Formula, Case, Method, Remark, Result
c-Si (Fd-3m) containing 1.5×10²¹ Zn atoms per cm³ on lattice sites (3.12 at.%), "periodic array of neutral dopants, at the undoped r2SCAN lattice, no spin-orbit coupling", HSE06 on r2SCAN geometries, not checked against measurements, "doping-induced energy shift of the lowest VBM sublevel, minority spin -0.613 eV; minority-spin spectral weight carried by the lowest level arising from the splitting of the valence band maximum (VBM) 30 %; doping-induced energy shift of the second-lowest VBM sublevel, minority spin 0.748 eV; spectral weight of the second-lowest minority-spin level derived from the valence-band edge 67 %"
"Si-N bond breaking by H2O (aqueous, Si3N4 cluster model Si(NH2)3-NH2)", "no further explicit waters, etchant at 1 mol/L, associative path", ωB97M-V/C-PCM//B3LYP-D4, this method missed its lab check, "free energy of the pre-reaction complex with respect to the isolated reactants at 25 °C 7.7 kJ/mol; ΔG at 25 °C from the separated reactants to the first transition state (Si–O bond formation with hydrogen transfer) 108.3 kJ/mol; ΔG(INT) vs. separated reactants (adduct, 25 °C) 2.4 kJ/mol; relative free energy of TS2 at 25 °C (Si-N cleavage, separated reactants taken as zero) 0.2 kJ/mol; relative Gibbs energy of the post-reaction complex (25 °C, separated reactants as zero) -41.9 kJ/mol"
2H-MoS2 (P63/mmc) with a substitutional Br_S density of 5.8×10²⁰ cm⁻³ (1.56% of the S sublattice), "bulk layered crystal, periodic array of neutral dopants, at the undoped r2SCAN+rVV10 lattice, site symmetry m, no spin-orbit coupling", LAK on r2SCAN+rVV10 geometries, "not checked against measurements; another form is close in energy, and other methods may prefer it; other states lie between the host-like edges", calculated doped-minus-undoped band gap difference using the host-like band edges -0.011 eV
amorphous In-Ga-Zn oxide (In:Ga:Zn = 5:1:6), "In atom (bonded to 6 O; 3.73 Å from the defect) at an O vacancy (charge +2; the missing O was bonded to 3 In; nearest metals In at 2.1 Å, In at 2.3 Å, In at 2.4 Å, In at 3.0 Å and In at 3.2 Å)", r²SCAN, "not checked against measurements; a learned potential made the glass; without the cell's charged background, about 0.2 eV higher per unit of positive charge; with the core hole its sign may differ", "In 1s binding energy shift without final-state effects, relative to the In average in the defect-free film 0.07 eV; initial-state ΔBE(In 1s) vs. the same atom without the defect 0.17 eV"
a-InGaZnO (In:Ga:Zn = 2:3:1), "Ga atom (bonded to 4 O; 3.62 Å from the defect) at interstitial H (charge -1; as H on metal; nearest metals Ga at 1.7 Å, Zn at 1.7 Å, Ga at 2.5 Å, In at 3.5 Å and In at 3.6 Å)", HSE06 on r2SCAN geometries, "such values missed their lab check; a learned potential made the glass; usually not the lowest form at this charge; includes a lasting rearrangement of the glass; the sign means little, as η is near 1", quadrupole interaction constant C_Q of the ⁷¹Ga nucleus -24.4 MHz
reaction NiCp2* → Ni(cyclo[CCHCHCHCH])(Cp)* + H* on Ni/Si-terminated NiSi(111) precovered with 5.2 Cl per nm², 1.54 nm² cell, optB88-vdW//rev-vdW-DF2, "the same calculation in rev-vdW-DF2 missed its lab check on clean surfaces' barriers; the layer rearranges into a higher form than its reference, and a lower one may exist; the search may have missed a lower arrangement of the layer; any barrier to entering the layer is left out", saddle-point energy with respect to the gaseous reactant -0.19 eV
CoCl2(10-14) + 1 CoCl2 unit, "ligand transfer Cl* + HCOOH → HCOO* + HCl, which hands HCOO to the added Co atom (originally bonded to 4 Cl), 1.49 nm² cell", r2SCAN+rVV10, the saddle may be that of another motion, "zero-point energy contribution to the activation energy from the adsorbed state -0.12 eV; zero-point correction to the apparent activation barrier, measured from the separated reactants -0.06 eV"
a-Nb2O5, "reaction Nb-O + HF → Nb-F + H-O of one molecule with one Nb-O bond, at one 1.9 Å bond picked as typical, with the attacked Nb bonded to 6 O, and the leaving O to 3 Nb at angles of 106° and 131° to the bond", r2SCAN on r2SCAN+rVV10 geometries, "barely checked against measurements; a learned potential made the glass; probably about 0.2 eV too low, to judge by coupled cluster on molecules; the search is unsure in glasses with a metal; the attacked bond doesn't fully break", relative TS energy ΔETS (w.r.t. the gas-phase reactant and guest-free glass) 0.31 eV